Within r2SCAN+rVV10, HfGaSb(110) (No. 43) is found to have a WF of 4.33 eV.
BaAl2Ge2(103) (No. 139) was studied in r²SCAN, where its WF equals 3.63 eV.
Within r²SCAN, the (11-1) face of MnAlGe (manganese aluminum germanide) (No. 44) is found to have a WF of 4.24 eV.
Within r²SCAN, Fe2Rh(110) (No. 139) is found to have a WF of 4.67 eV.
Within r²SCAN, Y2CS(101) (No. 12) is found to have a WF of 3.20 eV.
Ca6SiBi2(011) (No. 14) was studied in r²SCAN, where its WF equals 2.87 eV.
Within r2SCAN+rVV10, MgSb2(114) (No. 71) is found to have a WF of 4.36 eV.
Within r²SCAN, LiMgTi2TaC2O3(10-2) (No. 11) is found to have a WF of 3.29 eV.
HfTiN2(10-10) (No. 194) was studied in r²SCAN, where its WF equals 2.97 eV.
Within r²SCAN, NaLaFe6Pt2Sb24(10-11) (No. 148) (spin-unpolarized) is found to have a WF of 4.49 eV.
YBeSi2(131) (No. 63) was studied in r2SCAN+rVV10, where its WF equals 4.05 eV.
SrPd2Ge(10-14) (No. 166) was studied in r²SCAN, where its WF equals 3.63 eV.
HfZrN(310) (No. 65) was studied in r²SCAN, where its WF equals 3.79 eV.
Ta5W2Mo2B2(170) (No. 65) was studied in r²SCAN, where its WF equals 4.49 eV.
Within r²SCAN, MnNi7(110) (No. 225) is found to have a WF of 4.45 eV.
Within r²SCAN, LaRhPdSn2(100) (No. 11) is found to have a WF of 4.11 eV.
The (100) surface of CaMnB4 (P4/mmm) was studied in r²SCAN, where its WF equals 1.95 eV.
Within r²SCAN, Pr2BC2(001) (No. 12) is found to have a WF of 3.40 eV.
Y2MnCo3(01-12) (No. 166) was studied in r²SCAN, where its WF equals 3.21 eV.
Within r²SCAN, ScTi2B6(10-12) (No. 191) is found to have a WF of 3.96 eV.
Within r2SCAN+rVV10, Li3SnGe2(100) (No. 88) is found to have a WF of 3.76 eV.
Within r²SCAN, the (11-21) face of VGe2 (vanadium digermanide) (No. 180) is found to have a WF of 4.34 eV.
Within PBEsol, the (105) surface of ScCo2Si2 (I4/mmm) (no spin) is found to have a WF of 4.23 eV.
Tm3Mg11(031) (No. 71) was studied in r²SCAN, where its WF equals 3.61 eV.